Computed values

Hf2CuAu (#99); r²SCAN; formation energy per atom: -0.37 eV/atom
Ba4MnAs4 (P42/nmc); r2SCAN+rVV10; formation energy per atom: -1.15 eV/atom
Co6GaB2 (#71); r²SCAN; formation energy per atom: -0.09 eV/atom
Sr2Au5Sb3 (Ibam); r2SCAN+rVV10; formation energy per atom: -0.55 eV/atom
LiAc2IrO6 (#148); r²SCAN; formation energy per atom: -2.59 eV/atom
Co2Pt7 (#69); r²SCAN; formation energy per atom: -0.12 eV/atom
TaPd4Au3 (#12); r²SCAN; formation energy per atom: -0.28 eV/atom
YSc2Cu2 (#127); r²SCAN; formation energy per atom: -0.12 eV/atom
AgGa11Sn (#12); r²SCAN; formation energy per atom: 0.17 eV/atom
CdNiF5 (#15); r2SCAN+U; formation energy per atom: -2.12 eV/atom
MnGe2O6 (#15); r2SCAN+U; formation energy per atom: -1.77 eV/atom
C28H28O2P2 (#2); r2SCAN+rVV10; formation energy per atom: -0.13 eV/atom